O-capped TiN(111), 1 ML O at next-layer N sites, H on one O in three, band of the bend of OH bonded to three Ti (2 modes per cell) at the reacting site before the step O-H* + SiMe3(NMe2) → O-SiMe3* + HNMe2, 0.9 nm² surface cell
functional: rev-vdW-DF2
remark: such values missed their lab check in r2SCAN+rVV10; an idealized termination
intensity-weighted mean harmonic frequency: 612 1/cm

NbB2 in No. 191, Na diffusing by the vacancy mechanism, substitutional on the Nb site, paired with V_Nb
functional: RPBE on r2SCAN geometries
remark: not checked against measurements; activation energies built on it missed their lab check
Em in the (001) plane: 6.15 eV
upper-bound activation energy for migration in three dimensions: 8.33 eV
energy of the highest solute–vacancy exchange transition state above the lowest-energy solute–vacancy pair: 2.97 eV

monoclinic ZrO2, Mg_Zr-Sc_Zr associate, charge state -1
functional: r2SCAN meta-GGA
O Bader charge (one atom, 1.2 Å from the defect center): -1.38 e
O Bader charge (one atom, 1.8 Å from the defect center): -0.74 e
O Bader charge (one atom, 2.4 Å from the defect center): -1.31 e
O Bader charge (one atom, 2.7 Å from the defect center): -1.38 e
O Bader charge (one atom, 2.9 Å from the defect center): -1.35 e
O Bader charge (one atom, 3.0 Å from the defect center): -1.38 e

wurtzite BeO in No. 186, point defect Pt_Be, optimal growth conditions for doping, Pt at 0 eV and Be at -4.85 eV on a chemical-potential scale where the pure elements are 0
functional: r2SCAN with HSE06 band edges
remark: not converged with the cell's size; an unsure finite-size correction; not checked against measurements
E_form at the VBM (q = +3): 0.56 eV
E_form at the VBM (q = +2): 0.86 eV
E_form at the VBM (q = -3): 25.68 eV
E_form at the VBM (q = -4): 33.50 eV

amorphous GaZnO_x (Ga/Zn = 5/1), H atom (neighbours Ga at 1.56 Å (which has 3 O); nearest O at 2.36 and 2.68 Å) at an O vacancy with one H 3.9 Å away (charge +1; as H on metal; the missing O was bonded to 3 Ga; the metals nearest to the vacant site are Ga at 1.8 Å, Ga at 2.1 Å, Ga at 2.4 Å, Ga at 2.9 Å and Ga at 3.2 Å)
functional: LAK on r2SCAN geometries
remark: such values missed their lab check, which had only other elements; a learned potential made the glass
C_Q(²H): 0.076 MHz
quadrupolar asymmetry: 0.07

amorphous InZnO_x (In/Zn = 5/1), O atom (bonded to 3 In; 3.75 Å from the defect) at interstitial H (charge -1; as a hydroxyl; nearest metals Zn at 2.2 Å, In at 2.4 Å, In at 2.5 Å, In at 2.7 Å and In at 3.1 Å)
functional: LAK on r2SCAN geometries
remark: such values missed their lab check; a learned potential made the glass; the structure isn't a minimum in HSE06; it may ionize in a larger cell; metals trap two of the electrons, and in HSE06 such forms are almost never as stable as charge +1; includes a lasting rearrangement of the glass
C_Q(¹⁷O): 5.34 MHz

α-AlF3, point defect C_F
functional: r2SCAN with HSE06 band edges
most positive stable charge: 5 e

gas-phase formation of Ti(CH3CH2O)I3 and HI from TiI4 and CH3CH2OH by protonolysis
functional: ωB97M-V//ωB97X-D3(BJ)
remark: this method missed its lab check on activation energies
enthalpy of the singlet transition state relative to the separated reactants at 298 K: 14.7 kJ mol⁻¹

Os2Al3 in I4/mmm, free-standing 0.77 nm diameter [110] nanowire, 15 atoms per repeat, as Al9Os6
functional: r2SCAN meta-GGA
remark: magnetic here, unlike the bulk, perhaps spuriously; another spin state competes
maximum atomic magnetic moment: 0.29 Bohr magnetons
minimum local magnetic moment (negative if antiparallel to the largest): -0.01 Bohr magnetons
net magnetic moment per 15-atom cell (sum of atomic moments): 1.11 Bohr magnetons

Si-Br cleavage reaction between the OH⁻ anion and halogen-etched silicon in aqueous media (cluster model: Si(SiH3)3-Br), 1 further explicit water, etchant at 1 mol/L, direct path with no adduct
functional: DLPNO-CCSD(T)/CBS//B3LYP-D4 plus ωB97M-V/SMD solvation
remark: this method missed its lab check; rough, as its top isn't a saddle; with so few waters the barrier may be far off
free energy of activation ΔG_act (25 °C, max. rise from reactants or any prior minimum): 32.9 kJ mol⁻¹
common logarithm of the transition-state theory (TST) rate per bond per second in 1 molar etchant at 25 °C: 7.0

amorphous GaZnO_x (Ga/Zn = 1/2), O atom (bonded to 1 Ga and 2 Zn at 1.82 to 1.93 Å), quenched structure 6, no defects
functional: HSE06 on r2SCAN geometries
remark: such values missed their lab check; a learned potential made the glass; the sign means little, as η is near 1
C_Q(¹⁷O): 4.91 MHz

AlN, point defect Ti_Al, charge state -1, 2 unpaired electrons, free-carrier scattering neglected, directionally averaged
functional: PBEsol (partly with r2SCAN force constants) + T-matrix and Boltzmann transport
remark: the same calculation in r2SCAN missed its lab check on dopants that give free carriers; the defect's scattering is probably a little low; leaves out scattering by the defect's spin or reorientation
number density of defects degrading the 300 K lattice thermal conductivity by 10%: 4.9e+18 per cm³
number density of defects degrading the 300 K lattice thermal conductivity by 50%: 8e+19 per cm³

Ag solute at the (11-23)[1-100] STGB in hcp Ru, dopant on Ru site, 3.63 dopant atoms/nm²
functional: r2SCAN meta-GGA
d_min(Ag-Ru): 2.71 Å
net atomic charge of the Ag solute from Bader analysis: -0.06 e
extra boundary-normal displacement of the grains compared with the clean boundary (positive = expansion): 0.07 Å

amorphous In-Ga-Zn-O (In:Ga:Zn = 3:2:1), O atom (bonded to 4 In at 2.09 to 2.42 Å), quenched structure 4, no defects
functional: r2SCAN meta-GGA
remark: such values missed their lab check; a learned potential made the glass
C_Q(¹⁷O): 3.15 MHz
quadrupolar asymmetry: 0.52

WN in No. 221, B trapped at a vacancy of W, B–N coordination number 3, E_f(V_W) included, reference states: rhombohedral α-B and elemental W
functional: r2SCAN meta-GGA
remark: not checked against measurements
heat of solution without zero-point correction: 2.90 eV

lone Ge ad-atom on Zr(0001)
functional: transition-state theory on r2SCAN+rVV10 with PBEsol's prefactor
remark: this method missed its lab check on barriers; the slab's magnetism may be an artefact
hop frequency per pathway in the easiest direction at 25 °C: 4.1e+10 s⁻¹
hop frequency per pathway in the easiest direction at 100 °C: 1e+11 s⁻¹

conversion of [Ge(H2O)4]²⁺ to dissolved [Ge(C2O4)(H2O)] in water with uptake of one C2O4²⁻ and loss of 3 H2O, ligand, in any protonation state: oxalate
functional: ωB97M-V/SMD//B3LYP-D4 with no outer waters
remark: this method missed its lab check; the method's mean absolute error on like measurements is 9.3 log units
log10 of the complex formation constant at 25 °C: 27.8
standard reaction free energy ΔG° at 25 °C: -158.7 kJ mol⁻¹

Ti-doped 2H-WSe2 (P63/mmc) with 4.17% of W sites substituted (6.7×10²⁰ cm⁻³), bulk layered material, ordered neutral dopants, lattice constants fixed at pristine r2SCAN+rVV10 values, SOC neglected
functional: r2SCAN on r2SCAN+rVV10 geometries
remark: the same calculation in HSE06 missed its lab check
rigid-band c-axis hole optical mass of the dopant-free host at the same carrier concentration: 1.29 m₀
m_opt,⊥c of the pristine host under rigid-band hole doping to the same carrier concentration: 0.747 m₀

silanol-terminated SiO2 (α-cristobalite, (101) face) with 4.9 single ≡Si–OH sites per nm², Al atom (in C3H11AlNO3; bonded to H, O and N, and to O of the surface) of the adsorbed product of the step O-AlH2(NMe3)* + O3 → O-AlH(NMe3)(OOOH)* (earlier: AlH3(NMe3) binds at O-H and loses H as H2), adsorbed at an areal density of 0.61/nm²
functional: r2SCAN on r2SCAN+rVV10 geometries
remark: the product may have lower forms
Al Bader charge (ground state): 2.38 e
q_Bader(Al) with the core hole (hole charge included): 2.67 e
screening electrons gained by the adsorbate with the core hole (Bader count, which overstates charge transfer): 0.17

rutile SnO2 in No. 136, point defect Ir_Sn, charge +1, spin 1, about D2h symmetry, nucleus: O with 1 Ir at 1.97 Å and 2 Sn at 2.09 to 2.12 Å, 1.97 Å from the atom with the most spin, mean of 4 alike
functional: r2SCAN on HSE06 geometries
remark: in a test radical the isotropic part was over 25% off the all-electron value
Fermi contact hyperfine coupling a_iso of ¹⁷O: -7.66 MHz
uniaxial hyperfine constant b of the oxygen-17 nucleus (A∥ = a + 2b): -9.58 MHz

oxygen interstitial near the interface between orthorhombic Hf0.5Zr0.5O2(100) and amorphous SiO2, depth 1.3 Å in amorphous SiO2 measured from interface 1, bonds to 1 O and 1 Si in the 0 charge state and to 1 Hf and 1 Si in the -2 state
functional: HSE06 hybrid DFT
remark: one site in one model; this method missed its lab check
Hubbard U of the defect level, U_eff, with q = -1 as the middle charge state: -1.28 eV

rhombohedral BaTiO3 in R3m, interstitial Zn
functional: DD-RSH-CAM
shortest Zn–O bond length, q = +2: 1.95 Å
shortest Zn–O bond length, q = +1: 1.95 Å

amorphous HfO2 sandwiched between Ti3AlC(001) electrodes, Al atom (bonded to 1 C at 2.17 Å, 5 Ti at 2.90 to 3.06 Å and 1 Hf at 3.33 Å; bonded to the added C; in the electrode's outer plane) at C on O's site (0.4 Å outside the electrode's outer plane) in a stack
functional: r2SCAN ΔSCF
remark: atoms' shifts narrowly missed their lab check; one small model of the interface; includes a wider rearrangement of the stack; atoms move off their sites; the stack's own moments are left out; the frozen core made Al's shifts 12% off in test molecules
Al 2p chemical shift relative to the same atom in the absence of the defect: -0.26 eV

SiH3(NiPr2) adsorbed on GaN(0001), with OH on three in four of the top Ga atoms and H2O on the rest, coverage 0.95 per nm², intact
functional: rev-vdW-DF2//r2SCAN+rVV10
remark: not checked against measurements; the slab has an unscreened polarization field; the surface is metastable, as it has a lower form
electronic adsorption energy ΔE_ads, exothermic negative: -0.46 eV

gaseous Mo(PH3), name: (phosphine)molybdenum
functional: G0W0@ωB97X-D3(BJ)//ωB97X-D3(BJ)
remark: not checked against measurements; a species has a lower, rearranged form
binding energy of occupied level 7, counted from the highest, with levels of like energy grouped: 21.7 eV

pristine Ta(110), ordered monolayer of the thiol C11H22S (R-SH → RS* + ½ H2, R = undec-10-enyl), molecular coverage 5.21 nm⁻², 2 per periodic cell
functional: rev-vdW-DF2
remark: this kind of calculation missed its lab check; such tilts were far too large
average inclination of the tails to the substrate normal: 29.5 degrees

the aqueous cleavage of the Si-O bond of Si(OSiH3)F2-OSiH3 (a cluster model of SiO2) by acid hydrolysis with H3O⁺, 2 further explicit waters, etchant at 1 mol/L, associative path
functional: ωB97M-V/SMD//B3LYP-D4
remark: this method missed its lab check; probably too high, as the hydronium must stay beside the bond
ΔE_elec of the reactant complex vs. separated reactants: -23.7 kJ mol⁻¹
Eel(TS1, Si-O formation) − Eel(separated reactants): 8.1 kJ mol⁻¹
electronic energy change from the separated reactants to the first intermediate (adduct): -4.1 kJ mol⁻¹
electronic energy of TS2 (H transfer) relative to the separated reactants: 23.0 kJ mol⁻¹
electronic energy of the second reaction intermediate (adduct) measured from the reactants at infinite separation: 14.5 kJ mol⁻¹
third-intermediate (adduct) electronic energy relative to the reactants at infinite separation: 20.0 kJ mol⁻¹

amorphous GaZnO_x (Ga/Zn = 2/1), O atom (bonded to 1 Ga and 3 Zn; 2.74 Å from the defect) at an O vacancy holding two H (charge 0; as two H on metals; the missing O was bonded to 2 Ga and 2 Zn; nearest metals Ga at 2.2 Å, Ga at 2.4 Å, Zn at 2.5 Å, Zn at 2.6 Å and Ga at 3.6 Å)
functional: LAK on r2SCAN geometries
remark: such values missed their lab check; a learned potential made the glass
C_Q(¹⁷O): -2.18 MHz

In–O bond cleavage in InCl2(H2O)-OIn(OH)2(H2O) (a cluster model of In2O3) by HF together with H3O⁺ in aqueous solution, extra explicit H2O: 3, etchant: 1 mol/L, preassociated, pathway: metal binds incoming ligand first
functional: ωB97M-V/C-PCM//B3LYP-D4
remark: this method missed its lab check; includes the metal's uptake of water; the metal may hold too few waters; forms with a further bridge, which can be much lower, were left out
Gibbs free energy of the first transition state (In-F bond formation) relative to the separated reactants at 25 °C: -123.0 kJ mol⁻¹
Gibbs free energy of the intermediate (bond intact, new non-water ligand on the metal) relative to the separated reactants at 25 °C: -162.3 kJ mol⁻¹
ΔG‡(TS2) with respect to the separated reactants for In–O bond scission at 25 °C: -112.0 kJ mol⁻¹
G(product complex) − G(separated reactants) at 25 °C: -129.8 kJ mol⁻¹

free-standing (-111) slab of monoclinic (P21/c) ZrO2 with 6 cation layers, bare slab, 1 Zn_Zr + 1 V_O per 44 Å² cell, Zn in the 2nd cation layer
functional: one-shot HSE06 on r2SCAN+rVV10 orbitals and geometries
remark: not checked against measurements
solution energy, taking up wurtzite ZnO and giving off monoclinic ZrO2: 1.601 eV per Zn

Ge-Ge bond-breaking attack of HF2⁻(aq) on the Ge(OH)F2-GeH3 cluster model of germanium, associative attack at 1 molar etchant, with 3 more water molecules included explicitly
functional: ωB97M-V/SMD//B3LYP-D4
remark: this method missed its lab check
free energy of the pre-reaction complex with respect to the isolated reactants at 25 °C: 22.8 kJ mol⁻¹
ΔG of the first intermediate (adduct) vs. separated reactants at 25 °C: 3.6 kJ mol⁻¹
ΔG(TS2) vs. separated reactants (Ge–F formation, 3 H transfers, 25 °C): 44.2 kJ mol⁻¹
free energy of intermediate 2 (an adduct) with respect to the isolated reactants at 25 °C: 6.9 kJ mol⁻¹
Gibbs energy of the third transition state relative to the separated reactants (Ge-Ge breaks and H transfer, 25 °C): 134.3 kJ/mol
free energy of the third intermediate, with the bond cleaved and a new group attached to the centre, with respect to the isolated reactants at 25 °C: 115.6 kJ mol⁻¹

amorphous In-Ga oxide (In:Ga = 1:5), Ga atom (bonded to 5 O; 3.11 Å from the defect) at interstitial H (charge -1; as H on metal; nearest metals Ga at 1.5 Å, In at 2.2 Å, Ga at 2.7 Å, Ga at 3.1 Å and Ga at 3.2 Å)
functional: LAK on r2SCAN geometries
remark: such values missed their lab check; a learned potential made the glass; usually not the lowest form at this charge
⁷¹Ga C_Q: 7.7 MHz